Relaxed structures from a DFT study of these cases:
- the reaction Fe* + 2 HCl(g) + 2 pyridine(g) → FeCl2(py)2(g) + H2(g) (py = pyridine) at the added Fe atom (originally bonded to 4 Fe) on Fe(110) with an adatom
- the etch reaction Fe(s) + 2 HCl(g) + 2 pyridine(g) → FeCl2(py)2(g) + H2(g) (py = pyridine) of bulk Fe (Im-3m)
- the added Fe atom (originally bonded to 4 Fe) carrying 2 Cl and 1 py (py = pyridine) on Fe(110) with an adatom

They can include metastable forms and reference structures, such as a clean host or a free molecule. Learned potentials proposed many of the starting structures, and made any amorphous part.

A slab (C10Cl2Fe76H10N2, net moment 208.8 μB), relaxed in r2SCAN+rVV10 with the first 25 atoms held:
100
Lattice="14.2745 0 0 7.1372 10.0936 0 0 0 25" pbc="T T F"
Fe 0 0 6
Fe 2.855 0 6
Fe 5.71 0 6
Fe 8.565 0 6
Fe 11.42 0 6
Fe 1.427 2.019 6
Fe 4.282 2.019 6
Fe 7.137 2.019 6
Fe 9.992 2.019 6
Fe 12.847 2.019 6
Fe 2.855 4.037 6
Fe 5.71 4.037 6
Fe 8.565 4.037 6
Fe 11.42 4.037 6
Fe 14.274 4.037 6
Fe 4.282 6.056 6
Fe 7.137 6.056 6
Fe 9.992 6.056 6
Fe 12.847 6.056 6
Fe 15.702 6.056 6
Fe 5.71 8.075 6
Fe 8.565 8.075 6
Fe 11.42 8.075 6
Fe 14.274 8.075 6
Fe 17.129 8.075 6
Fe 1.431 0.006 8.001
Fe 7.146 -0.001 7.988
Fe 9.99 0.012 8.026
Fe 2.839 2.02 8.007
Fe 5.702 2.011 7.996
Fe 8.562 2.03 7.991
Fe 11.428 2.022 8.025
Fe 14.279 2.024 8.008
Fe 4.283 4.029 7.981
Fe 7.122 4.039 7.995
Fe 9.993 4.037 8.013
Fe 12.862 4.036 7.994
Fe 15.701 4.045 7.981
Fe 11.423 6.045 7.991
Fe 5.705 6.05 8.008
Fe 8.556 6.053 8.025
Fe 14.282 6.065 7.996
Fe 17.146 6.054 8.007
Fe 7.146 8.082 7.984
Fe 9.994 8.063 8.026
Fe 12.839 8.076 7.988
Fe 15.712 8.077 8
Fe 18.553 8.069 8.001
Fe 11.409 10.092 8.001
Fe 19.976 10.086 7.984
Fe 2.833 0 10.012
Fe 5.741 0.009 9.959
Fe 14.269 0.016 9.961
Fe 4.244 1.971 10.006
Fe 7.119 2.03 10
Fe 12.889 1.965 10.013
Fe 2.855 4.034 9.967
Fe 5.616 3.963 10.043
Fe 8.532 4.045 10.017
Fe 11.453 4.029 10.018
Fe 14.368 4.111 10.039
Fe 12.865 6.047 10
Fe 7.096 6.111 10.01
Fe 15.741 6.103 10.007
Fe 5.714 8.056 9.962
Fe 8.497 8.089 10.038
Fe 11.513 8.079 10.029
Fe 14.245 8.068 9.959
Fe 17.149 8.076 10.012
Fe 15.609 10.09 10.029
Fe 18.626 10.079 10.036
Fe 9.956 2.037 10.055
Fe 15.714 2.039 10.074
Fe 4.266 6.033 10.074
Fe 10.029 6.037 10.052
Cl 10.04 8.172 11.843
Cl 17.084 10.011 11.842
C 7.074 3.365 11.926
Fe 9.993 4.046 11.885
C 12.911 4.729 11.921
C 13.792 2.049 11.984
C 12.398 2.386 12.013
C 14.789 3.109 11.97
N 11.934 3.726 12.036
N 8.052 4.367 12.034
C 5.2 4.99 11.965
C 7.591 5.708 12.01
C 6.199 6.049 11.979
C 5.671 3.638 12.076
C 14.314 4.461 12.072
H 7.415 2.371 12.229
H 12.569 5.725 12.219
H 14.073 1.08 12.391
H 15.779 2.883 12.364
H 4.209 5.22 12.357
H 8.283 6.414 12.448
H 5.92 7.019 12.385
H 11.709 1.679 12.451
H 5.036 2.857 12.479
H 14.948 5.246 12.471

A slab (C10Cl2Fe76H10N2, net moment 208.8 μB), relaxed in r2SCAN+rVV10 with the first 25 atoms held:
100
Lattice="14.2745 0 0 7.1372 10.0936 0 0 0 25" pbc="T T F"
Fe 0 0 6
Fe 2.855 0 6
Fe 5.71 0 6
Fe 8.565 0 6
Fe 11.42 0 6
Fe 1.427 2.019 6
Fe 4.282 2.019 6
Fe 7.137 2.019 6
Fe 9.992 2.019 6
Fe 12.847 2.019 6
Fe 2.855 4.037 6
Fe 5.71 4.037 6
Fe 8.565 4.037 6
Fe 11.42 4.037 6
Fe 14.274 4.037 6
Fe 4.282 6.056 6
Fe 7.137 6.056 6
Fe 9.992 6.056 6
Fe 12.847 6.056 6
Fe 15.702 6.056 6
Fe 5.71 8.075 6
Fe 8.565 8.075 6
Fe 11.42 8.075 6
Fe 14.274 8.075 6
Fe 17.129 8.075 6
Fe 1.432 0.005 8
Fe 9.991 0.011 8.026
Fe 2.839 2.02 8.006
Fe 5.703 2.01 7.995
Fe 8.561 2.029 7.991
Fe 11.427 2.022 8.024
Fe 14.279 2.025 8.005
Fe 4.283 4.029 7.98
Fe 7.123 4.038 7.995
Fe 9.99 4.036 8.013
Fe 12.862 4.035 7.995
Fe 15.701 4.045 7.982
Fe 11.423 6.044 7.991
Fe 5.705 6.05 8.01
Fe 8.556 6.052 8.023
Fe 14.281 6.064 7.997
Fe 17.146 6.054 8.009
Fe 7.147 8.083 7.984
Fe 9.994 8.063 8.026
Fe 12.837 8.075 7.99
Fe 15.712 8.076 8.001
Fe 18.554 8.069 8.001
Fe 11.409 10.092 8
Fe 14.283 10.092 7.988
Fe 19.977 10.087 7.984
Fe 2.834 0.003 10.014
Fe 5.74 0.006 9.957
Fe 14.27 0.015 9.962
Fe 4.247 1.972 10.005
Fe 7.118 2.027 10
Fe 12.894 1.965 10.013
Fe 2.854 4.029 9.968
Fe 5.618 3.962 10.043
Fe 8.529 4.042 10.021
Fe 11.449 4.026 10.013
Fe 14.366 4.113 10.04
Fe 12.859 6.046 10.002
Fe 7.106 6.112 10.007
Fe 15.744 6.103 10.007
Fe 5.717 8.054 9.96
Fe 8.502 8.091 10.038
Fe 11.508 8.077 10.033
Fe 14.244 8.065 9.961
Fe 17.151 8.075 10.014
Fe 15.609 10.088 10.03
Fe 18.631 10.08 10.037
Fe 9.951 2.035 10.052
Fe 15.708 2.037 10.072
Fe 4.264 6.029 10.076
Fe 10.024 6.033 10.05
Cl 10.034 8.215 11.848
Cl 17.089 9.989 11.84
C 7.078 3.356 11.928
Fe 10.004 4.003 11.886
C 12.913 4.713 11.923
C 13.827 2.045 11.98
C 12.428 2.363 12.012
C 14.811 3.117 11.97
N 11.949 3.698 12.031
N 8.069 4.343 12.039
C 5.227 5.006 11.962
C 7.627 5.691 12.007
C 6.24 6.051 11.979
C 5.678 3.647 12.077
C 14.319 4.463 12.073
H 7.405 2.357 12.23
H 12.557 5.703 12.224
H 14.121 1.081 12.387
H 15.803 2.904 12.365
H 4.239 5.251 12.353
H 8.33 6.388 12.44
H 5.973 7.023 12.387
H 11.75 1.648 12.456
H 5.032 2.876 12.48
H 14.943 5.255 12.473

A slab (C10Cl2Fe76H10N2, net moment 208.9 μB), relaxed in r2SCAN+rVV10 with the first 25 atoms held:
100
Lattice="14.2745 0 0 7.1372 10.0936 0 0 0 25" pbc="T T F"
Fe 0 0 6
Fe 2.855 0 6
Fe 5.71 0 6
Fe 8.565 0 6
Fe 11.42 0 6
Fe 1.427 2.019 6
Fe 4.282 2.019 6
Fe 7.137 2.019 6
Fe 9.992 2.019 6
Fe 12.847 2.019 6
Fe 2.855 4.037 6
Fe 5.71 4.037 6
Fe 8.565 4.037 6
Fe 11.42 4.037 6
Fe 14.274 4.037 6
Fe 4.282 6.056 6
Fe 7.137 6.056 6
Fe 9.992 6.056 6
Fe 12.847 6.056 6
Fe 15.702 6.056 6
Fe 5.71 8.075 6
Fe 8.565 8.075 6
Fe 11.42 8.075 6
Fe 14.274 8.075 6
Fe 17.129 8.075 6
Fe 1.433 0.003 8
Fe 7.146 -0.001 7.988
Fe 9.991 0.014 8.027
Fe 2.84 2.018 8.005
Fe 5.701 2.01 7.995
Fe 8.561 2.031 7.992
Fe 11.429 2.023 8.029
Fe 14.279 2.023 8.007
Fe 4.281 4.029 7.981
Fe 7.121 4.039 7.994
Fe 9.994 4.036 8.017
Fe 12.861 4.035 7.995
Fe 15.702 4.042 7.98
Fe 11.425 6.044 7.993
Fe 5.703 6.05 8.009
Fe 8.555 6.051 8.023
Fe 14.283 6.063 7.994
Fe 17.145 6.054 8.007
Fe 7.145 8.082 7.984
Fe 9.994 8.06 8.026
Fe 12.839 8.075 7.987
Fe 15.713 8.077 8
Fe 18.553 8.07 8.001
Fe 11.409 10.09 8
Fe 19.976 10.087 7.983
Fe 5.739 0.005 9.958
Fe 14.272 0.01 9.958
Fe 4.247 1.968 10.007
Fe 7.113 2.029 10
Fe 12.901 1.97 10.02
Fe 2.851 4.025 9.974
Fe 5.612 3.962 10.04
Fe 8.525 4.044 10.018
Fe 11.451 4.028 10.028
Fe 14.38 4.094 10.022
Fe 10.02 6.032 10.05
Fe 12.877 6.038 10.006
Fe 7.094 6.111 10.01
Fe 15.742 6.103 10.007
Fe 5.712 8.058 9.963
Fe 8.5 8.086 10.039
Fe 11.518 8.073 10.025
Fe 14.247 8.069 9.956
Fe 17.146 8.08 10.013
Fe 9.974 10.088 10.012
Fe 15.608 10.092 10.03
Fe 18.631 10.084 10.032
Fe 1.437 2.027 10.075
Fe 9.952 2.037 10.059
Fe 18.535 6.032 10.074
Cl 10.05 8.148 11.843
Cl 17.091 10.058 11.838
C 7.058 3.354 11.92
Fe 9.979 4.028 11.892
C 12.863 4.781 11.932
C 13.835 2.136 11.988
C 12.431 2.426 12.016
C 14.8 3.226 11.983
N 8.04 4.352 12.034
C 5.193 4.988 11.961
C 7.587 5.695 12.012
C 6.197 6.042 11.979
C 5.657 3.632 12.071
N 11.924 3.748 12.052
C 14.279 4.563 12.055
H 7.395 2.359 12.224
H 12.492 5.763 12.236
H 14.147 1.178 12.396
H 15.79 3.037 12.391
H 4.203 5.222 12.353
H 14.888 5.372 12.444
H 5.921 7.012 12.387
H 11.767 1.693 12.455
H 5.018 2.854 12.474
H 8.281 6.397 12.451

A molecule (C10Cl2FeH10N2, net moment 4 μB), relaxed in r2SCAN+rVV10:
25
C10Cl2FeH10N2
Fe -1.41 0.318 1.535
Cl -3.475 -0.137 0.911
Cl -0.495 1.031 3.409
N -0.309 -1.35 1
C -0.783 -2.234 0.103
C -0.055 -3.334 -0.314
C 1.213 -3.544 0.21
C 1.703 -2.638 1.141
C 0.918 -1.561 1.511
H -1.782 -2.034 -0.266
H -0.486 -4.013 -1.037
H 1.806 -4.396 -0.099
H 2.682 -2.76 1.584
H 1.251 -0.835 2.244
N -0.669 1.571 0.064
C 0.435 2.31 0.277
C 0.986 3.122 -0.698
C 0.383 3.184 -1.947
C -0.761 2.428 -2.168
C -1.255 1.639 -1.145
H 0.86 2.239 1.271
H 1.875 3.696 -0.472
H 0.793 3.81 -2.73
H -1.272 2.446 -3.121
H -2.151 1.042 -1.264
